Compound & Space group & Case & Theory & Remark & Result \\
\hline
GdYTe2 & P-6m2 & +1.2% biaxial strain in the (11-20) plane & GGA-PBEsol & doubtful & DOS within ~0.2 eV of EF 1.104 states/eV per atom; spin polarization near the Fermi level -38.73 % \\
C49 ZrSi2 & - & +1% biaxial strain in the (001) plane, other dimensions held & r²SCAN & - & DOS within ~0.2 eV of EF 0.213 states/eV per atom \\
CuNiTi2O6 & R3 & - & GGA-PBE & - & DOS within ~0.2 eV of EF 0.419 states/eV per atom; spin polarization near the Fermi level -95.18 %; max. atomic spin moment ms 1.567 μ_B \\
nickeline (NiAs) & - & +0.75% uniaxial strain along [11-20] & LDA & - & DOS within ~0.2 eV of EF 0.573 states/eV per atom; strain energy 0.245 meV/atom; uniaxial tensile stress (negative in compression) 0.762 GPa \\
NiRu & P4/mmm & - & r²SCAN & - & DOS within ~0.2 eV of EF 1.197 states/eV per atom; average Fermi velocity 4.256 10⁵ m/s \\
TaNbCN & P3m1 & -1.2% uniaxial strain along [0001] & PW91 & - & DOS within ~0.2 eV of EF 0.499 states/eV per atom; average Fermi velocity 3.813 10⁵ m/s \\
Nd2ZnVO6 & P4/mmm & - & GGA-PBEsol & doubtful & DOS within ~0.2 eV of EF 0.921 states/eV per atom \\
CuSnO2 & P4mm & +1% biaxial strain in the (001) plane & LAK & - & DOS within ~0.2 eV of EF 0.340 states/eV per atom; average Fermi velocity 3.921 10⁵ m/s \\